Simulation summary

crystal, space group, system, theory, remark, result
wurtzite CdTe, P63mc, "Y on Cd's site, in the growth that favours it most", r2SCAN+rVV10 with HSE06 band edges, -, defect formation energy of the +1 charge state for EF at the valence band edge 0.01 eV; defect formation energy of the 0 charge state for EF at the valence band edge 1.61 eV; defect formation energy of the -1 charge state for EF at the valence band edge 3.80 eV
ordered Cd0.2Zn0.8Se, No. 119, "Zn self-interstitial, in the growth that favours it most", r2SCAN with HSE06 band edges, further charges may be stable, defect formation energy of the +2 charge state for EF at the valence band edge -0.74 eV; defect formation energy of the +1 charge state for EF at the valence band edge 1.11 eV; defect formation energy of the 0 charge state for EF at the valence band edge 2.81 eV
zinc telluride (ZnTe), -, "Zn-site Zr, in the growth that favours it most", r2SCAN+rVV10 with HSE06 band edges, further charges may be stable, defect formation energy of the +2 charge state for EF at the valence band edge 0.32 eV; defect formation energy of the +1 charge state for EF at the valence band edge 1.00 eV; defect formation energy of the 0 charge state for EF at the valence band edge 2.32 eV; defect formation energy of the -1 charge state for EF at the valence band edge 4.63 eV; defect formation energy of the -2 charge state for EF at the valence band edge 6.91 eV; defect formation energy of the -3 charge state for EF at the valence band edge 9.50 eV
β-GaS, -, "S-site Cl, in the growth that favours it most", r2SCAN+rVV10 with HSE06 band edges, -, defect formation energy of the +1 charge state for EF at the valence band edge -0.08 eV; defect formation energy of the 0 charge state for EF at the valence band edge 1.54 eV; defect formation energy of the -1 charge state for EF at the valence band edge 3.31 eV